CaAlAsO in P63mc, (11-20) surface plane, slab thickness = 5.8 Å by DFT-HSE06 → ionization energy 5.01 eV
Sr5N2S2 in C2/m, (010) surface plane, slab thickness = 9.7 Å by r²SCAN+D3(BJ)+SOC → ionization energy 3.07 eV
Ga6Te2Se3S in Cm, sheet, 2 layers by rev-vdW-DF2 (remark: doubtful) → ionization energy 5.69 eV
InSiTe3, freestanding sheet by r²SCAN+D3(BJ) → ionization energy 5.51 eV
VNbO4 in C2/c, (010) surface, 10.0 Å film by DFT-r2SCAN (remark: doubtful: the cell isn't fully relaxed) → ionization energy 5.47 eV
Li2HCl in R-3m, (11-20) surface plane, slab thickness = 11.6 Å by DFT-r2SCAN → ionization energy 5.65 eV
TlHfS2F in P21/m, (010) surface plane, slab thickness = 3.6 Å by DFT-HSE06 → ionization energy 6.63 eV
PdGeS3 in Cmc21, freestanding sheet, 3 ML by DFT (LDA) (remark: doubtful: the cell may not be fully relaxed) → ionization energy 5.62 eV
CaMnF6 in C2/m, (100) surface plane, slab thickness = 3.9 Å by r²SCAN+rVV10 → ionization energy 8.47 eV
GaSe2 in P-1, freestanding sheet, 2 ML by TPSS → ionization energy 4.69 eV
Tl2PtCl4Br2 in I4/mmm, (101) surface, 22.8 Å film by HISS → ionization energy 7.81 eV
K2IrCl2Br4 in C2/m, (110) surface plane, slab thickness = 11.5 Å by DFT-HSE06 → ionization energy 6.82 eV
TlCu3Se2 in C2/m, (110) surface plane, slab thickness = 11.1 Å by DFT-PBEsol → ionization energy 4.54 eV
fergusonite lutetium niobate, (110) surface plane, slab thickness = 4.7 Å by DFT-HSE06 → ionization energy 7.46 eV
TlSe-type In0.5Ga0.5Te, (100) surface plane, slab thickness = 16.5 Å by DFT-HSE06 → ionization energy 5.31 eV
YAuO2 in P63/mmc, (10-10) surface plane, slab thickness = 9.2 Å by DFT (LDA) → ionization energy 5.57 eV
BeZnTe2 in Cm, (010) surface plane, slab thickness = 10.3 Å by WC → ionization energy 5.26 eV
NaMn3O6 in C2/m, (010) surface plane, slab thickness = 12.6 Å by HISS → ionization energy 5.82 eV
Ta2NbO6 in P42/mnm, (100) surface plane, slab thickness = 9.9 Å by DFT-HSE06 → ionization energy 5.43 eV
BeZnS2 in Pna21, (100) surface plane, slab thickness = 9.3 Å by DFT-r2SCAN → ionization energy 6.46 eV
Hg5S2Se2Te in I-4m2, (100) surface, 4.3 Å film by DFT-r2SCAN → ionization energy 5.33 eV
RaCa2Sb2 in P-3m1, (10-11) surface plane, slab thickness = 11.9 Å by DFT-HSE06 → ionization energy 3.75 eV
ScTe4 in P4/mcc, (101) surface plane, slab thickness = 9.7 Å by DFT-r2SCAN → ionization energy 5.21 eV
ZrSn2S2Se4 in C2/m, freestanding sheet, 1L by r²SCAN+D3(BJ) → ionization energy 6.22 eV